Simulation summary

reaction Rh(cod)(Cp)* → Rh(Cp)* + cod* on Rh(100), cod: 1,5-cyclooctadiene; harmonic transition-state theory on RPBE//rev-vdW-DF2 (remark: a much lower path may exist; DFT didn't follow the whole path); log10(k_f/s⁻¹) at 200 °C -16.0; log10(k_f/s⁻¹) at 300 °C -10.8; log10(k_f/s⁻¹) at 400 °C -7.2; log10 of the reverse rate constant in s⁻¹ at 300 °C, per site at unit coverages -19.8; log10 of the reactive sticking probability at 300 °C -25.9
CH₃CH(CH₃)OH* decomposition to CH₃C(CH₃)OH* and H* on the (111) face of iridium carrying 3.1 acetylacetonate groups per square nanometer, 1.61 nm² cell, acac: acetylacetonate; harmonic transition-state theory on r²SCAN+rVV10//rev-vdW-DF2 (remark: the same calculation in rev-vdW-DF2 missed its lab check on clean surfaces' barriers; the layer has a lower arrangement that the search missed; the layer rearranges into a higher form than its reference, and a lower one may exist; the search may have missed a lower arrangement of the layer; a lower path, on which other bonds change too, may exist; the barrier may be too low, as DFT didn't follow the whole path; may be too fast, as any rise to the separated fragments isn't counted); log10(k_f/s⁻¹) at 200 °C -6.9; log10(k_f/s⁻¹) at 300 °C -3.4; log10(k_f/s⁻¹) at 400 °C -1.0; log10(s_r) at 300 °C, with s_r the reactive sticking coefficient without blocking by the layer -15.0